Computed values

crystal & space group & case & observed & functional & remark & result \\
\hline
Mn2Co4Au2N & I4/mmm & - & - & PBEsol & - & volume per atom 11.5 Å3/atom \\
MgTiCuIn & P4mm & (110)-oriented surface, film thickness 4.3 Å & - & PBEsol & - & density of states within about 0.2 eV of the Fermi energy 0.964 states/eV per atom \\
AlB2-type molybdenum diboride & - & Cu replacing Mo (Cu_Mo), x_Cu = 25% & - & r2SCAN & - & a-axis length 3.035 Å; lattice constant c 3.248 Å; doped-site bond distance d_avg, averaged over the 12 nearest neighbours 2.381 Å; relative change in volume per atom -1.054 % \\
Ti6NO & P-31c & (10-11)-oriented surface, film thickness 8.0 Å & - & HSE06 & - & density of states within about 0.2 eV of the Fermi energy 0.546 states/eV per atom \\
AlNbC2 & R-3m & (11-20)-oriented surface, film thickness 7.8 Å & - & HSE06 & - & work function Φ 4.68 eV \\
Ti7Mn2 & C2/m & - & - & r2SCAN & - & a-axis length 10.06 Å; b lattice parameter 3.038 Å; lattice constant c 9.589 Å; theoretical density 5.331 g/cm³; mean nearest-neighbor separation 2.523 Å; β (conventional cell) 109.0 deg \\
Hf3ZrSb2As2 & P3m1 & neutral vacancy on the Sb sublattice (V_Sb) (next to 6 Hf), supercell size: 32 atoms, reference: pure elements & - & r2SCAN & - & formation energy 3.87 eV \\
Sn2Ge5Si9 & P1 & neutral vacancy on the Sn sublattice (V_Sn) (next to 1 Ge and 3 Si), supercell size: 32 atoms, reference: pure elements & - & PET-OMat-S (machine-learned potential) & - & formation energy 1.41 eV \\
Ru2CoAl3 & P4/mmm & (101)-oriented surface, film thickness 13.9 Å & - & HSE06 & - & theoretical VBM–CBM gap 0.00 eV \\
PtIn2 & Fm-3m & - & - & LDA & - & density of states within about 0.4 eV of the Fermi energy 0.369 states/eV per atom \\
La2AsSe & I41/amd & (001)-oriented surface, film thickness 6.1 Å & - & rev-vdW-DF2 & doubtful & work function Φ 2.94 eV \\
HfTi3As2P2 & P3m1 & (11-20)-oriented surface, film thickness 8.9 Å & - & r²SCAN+rVV10+SOC & - & density of states within about 0.2 eV of the Fermi energy 0.570 states/eV per atom \\
FePdSb4 & P21/c & (001) surface, 9.6 Å film & - & PET-OMat-S (machine-learned potential) & - & E_surf 0.31 J/m² \\
VB3 & C2/m & - & - & HSE06 & - & density of states within about 0.2 eV of the Fermi energy 0.141 states/eV per atom \\
Ni2Au3CuSn6 & P-3m1 & neutral antisite Au on the Sn sublattice (Au_Sn) (site 3 of 3), 36-atom supercell & - & SOGGA & - & density of states within about 0.4 eV of the Fermi energy 0.408 states/eV per atom \\
tantalum disilicide (TaSi2) & P3112 & Sc replacing Ta (Sc_Ta), 1 of 9 replaced & - & r2SCAN & - & substitutional energy 0.19 eV \\
TaPt2Pd & Pmmn & (001) surface, 14.5 Å film & - & HSE06 & - & theoretical VBM–CBM gap 0.00 eV \\
SnHg3Se4 & I-42m & Li replacing Hg (Li_Hg) (site 2 of 2), 1 of 12 replaced & - & PBEsol & - & substitutional energy -1.76 eV \\
Y8GeAs4S3 & R-3m & neutral B interstitial (B_i), 32-atom supercell & - & r²SCAN+SOC & - & density of states within about 0.4 eV of the Fermi energy 0.232 states/eV per atom \\
MnRh5Cu2 & I4/mmm & - & - & PET-OMat-S (machine-learned potential) & - & bulk modulus 172 GPa \\
Zn5S3Te2 & R3m & Cl replacing S (Cl_S) (site 3 of 3), 1 of 12 replaced & - & r²SCAN+D3(BJ) & - & substitutional energy 1.61 eV \\
TiV2C & Cmcm & (010)-oriented surface, film thickness 8.6 Å & - & r2SCAN & - & mean nearest-neighbor separation 2.223 Å; film thickness (nucleus to nucleus) 7.661 Å; minimum distance between any two atoms 2.171 Å \\
V7Al & R-3m & - & - & LDA & - & density of states within about 0.4 eV of the Fermi energy 1.347 states/eV per atom \\
Zn2Sn2GeO8 & C2/m & - & - & PBEsol & - & elastic-constant Debye temperature TD 311.3 K \\
Sc3PtGa2Al3 & P-62m & (10-10)-oriented surface, film thickness 5.8 Å & - & HSE06 & doubtful: it includes the strain energy of another functional's geometry & E_surf 1.84 J/m² \\
TiTaAlC & P-6m2 & vanadium replacing Ti, 1 of 8 replaced & - & HSE06 & - & substitutional energy 0.76 eV \\
Tl5Br4I & I4/mmm & (110) surface, 10.0 Å film & - & HSE06 & - & theoretical lowest direct bandgap 3.036 eV \\
AuIn & P63/mmc & (10-10) surface, 3.7 Å film & - & HISS+SOC & doubtful: it includes the strain energy of another functional's geometry & E_surf 0.68 J/m² \\
Nb8Mn & I4/mmm & (100)-oriented surface, film thickness 14.5 Å & - & PBEsol & - & density of states within about 0.2 eV of the Fermi energy 1.041 states/eV per atom \\
RhSn & P-3m1 & Cu replacing Rh (Cu_Rh), 1 of 18 replaced & - & r2SCAN & - & substitutional energy 0.84 eV \\
CV2 & P-3m1 & - & a = 2.9, c = 4.587 Å (Mo2C type), density 5.75 g/cm³ (Mo2C type, x-ray) & r2SCAN & - & a-axis length 2.880 Å; lattice constant c 4.502 Å; theoretical density 5.847 g/cm³; mean nearest-neighbor separation 2.021 Å; mean nearest-neighbour (NN) distance of carbon for a coordination number of 6 2.021 Å \\
RuAsSe & P21/c & (110)-oriented surface, film thickness 8.2 Å & - & LDA & doubtful: it includes the strain energy of another functional's geometry & E_surf 1.59 J/m² \\